HSE06 run on In2Al5P2As5 in Cm, monoclinic, neutral native In interstitial (In(i)), 42-atom cell finished: calculated maximum bandgap in the neighbourhood of the Fermi energy = 0.928 eV, calculated E_gap (HOMO-LUMO) = 0.000 eV